DFT results

orthorhombic As4La2Ni3Pd (space group C222); DFT (r2SCAN); density 7.997 g/cm³; mean distance to the nearest neighbour 2.538 Å; lattice constant a 5.929 Å; lattice constant b 10.15 Å; lattice constant c 5.935 Å; mean distance from Ni to its 4 nearest neighbours 2.387 Å